At the optB86b-vdW level, a neutral Pt vacancy (site 2 of 5) in Mg3WPt12 (P4/mmm) (32-atom cell, from the pure elements) (remark: doubtful: it includes the strain energy of another functional's geometry) shows a defect formation energy of 1.75 eV.
At the r²SCAN level, Na substituting for Al in purple plague (AuAl2) (Fm-3m) (6.25% Na) shows a lattice constant a of 6.048 Å, a mean distance from the doped site to its 4 nearest neighbours of 2.720 Å and a change in volume per atom of 1.917 %.
At the r²SCAN level, a (001) slab of B20 nickel monosilicide (P213, No. 198) (8.9 Å thin film) shows a theoretical band gap of 0.00 eV. When bulk NiSi (Pnma) is measured, the band gap is 0 eV (metallic, no gap).
At the HSE level, Ag6SiSO8 (I41/amd) shows an energy of formation of -0.99 eV per atom.
At the rVV10 level, Mg2VI6 (P-31m) shows a largest spin moment on one atom of 2.720 μB.
At the r2SCAN+SOC level, Va_Ag^{×} (next to 4 Ag, 5 Hf and 1 Pd) in Ag3PdHf2 (P4mm, No. 99) (24-atom supercell, referenced to the pure elements) shows a defect formation energy of 1.40 eV.
According to r²SCAN, the (100) surface of CaPdBN (P4/nmm) (16.8 Å film) (remark: doubtful) has a work function of 3.13 eV.
At the GGA-PBEsol level, Ru_Ta in CuTa4Te4Se4 (I-4m2, No. 119) (substituted fraction x = 1/8) shows a density of states within about 0.4 eV of the Fermi level of 0.532 states/eV per atom.